SiH3SiH2 on Si-terminated tetragonal MoSi2(112) with 8.1 preadsorbed Cl atoms per nm², surface cell area 1.24 nm²; r2SCAN+rVV10//rev-vdW-DF2 (remark: the same calculation in rev-vdW-DF2 missed its lab check on clean surfaces; the surface itself rearranges; the layer rearranges into a higher form than its reference, and a lower one may exist; the layer has a lower arrangement that the search missed; may include a further rebuilding of the surface); energy of formation from SiH4(g) and H2(g) 0.30 eV; adsorption energy relative to that on the clean surface (positive = destabilized) 1.26 eV
cleavage of Si3H8* into SiH3SiHSiH3* and H* on the (111) face of Ni/Si-terminated NiSi predosed with 1.9 acac per square nanometre, 1.54 nm² cell, acac: acetylacetonate; harmonic transition-state theory on rev-vdW-DF2 (remark: this method missed its lab check on clean surfaces' barriers; an adsorbed state may be short-lived); log10(k_1/s⁻¹), forward step, T = 200 °C 12.7; log10(k_1/s⁻¹), forward step, T = 300 °C 12.7; log10(k_1/s⁻¹), forward step, T = 400 °C 12.6
TiO2 (P42/mnm, #136), rutile-type, pulled along [001] with all other stress components at zero; r²SCAN (remark: past the first instability in r2SCAN); true axial stress σ_t under 45% tensile strain 50.4 GPa
clean β-Si3N4(0001) surface, Mg atom (in C5H5Mg; bonded to 2 C, and to 3 N and Si of the surface) of reacted MgCp2 (split into C5H5Mg (on N and Si) and C5H5 (on Si)), coverage = 0.67/nm2; r2SCAN ΔSCF on r2SCAN+rVV10 geometries (remark: not checked against measurements; the surface is metastable, as it has a lower form; other products may be lower); chemical shift of the Mg 2p3/2 binding energy relative to Mg bonded to 10 C in gaseous MgCp2 -0.47 eV; initial-state part of the Mg 2p3/2 shift (relative to Mg bonded to 10 C in gaseous MgCp2) 0.85 eV; final-state (screening) part of the Mg 2p3/2 shift (relative to Mg bonded to 10 C in gaseous MgCp2) -1.32 eV